Task: estimate the r2SCAN+rVV10 result for the etch step (*O)2SiF2 + HF(g) → (*O)SiF3 + *OH (HF breaking the Si-O back bond, with a neighbouring group of the surface as the proton's relay; once the site has reacted with 1 HF) on α-cristobalite SiO2(101) with 4.9 single silanols per nm² (1.63 nm² cell).
Answer: interatomic Si-F distance in the activated complex (bond made by the reaction) 1.71 Å, O-H distance at the transition state (a bond that the reaction forms, shorter of two) 1.01 Å, O-H distance at the transition state (a bond that the reaction forms, longer of two) 1.56 Å, F-H separation at the saddle point (bond broken in the reaction) 1.57 Å, O-H separation at the saddle point (bond broken in the reaction) 1.05 Å and Si-O separation at the saddle point (bond broken in the reaction) 1.81 Å

Task: estimate the r2SCAN+rVV10 result for the etch step (*Si)2(*SiH)SiF + HF(g) + NH3(g) → (*Si)2SiF2 + *SiH2 + NH3(g) (HF breaking the Si-Si dimer bond, with NH3 as the proton's relay) on Si(100)-(2×1), with one H on each dimer atom (1.18 nm² cell) (remark: the saddle covers only a later part of the step).
Answer: interatomic Si-F distance in the activated complex (bond made by the reaction) 1.65 Å, interatomic N-H distance in the activated complex (bond made by the reaction) 1.02 Å, interatomic Si-H distance in the activated complex (bond made by the reaction) 2.28 Å, F-H separation at the saddle point (bond broken in the reaction) 1.87 Å, N-H separation at the saddle point (bond broken in the reaction) 1.05 Å and Si-Si distance at the transition state, a bond that the reaction breaks 3.07 Å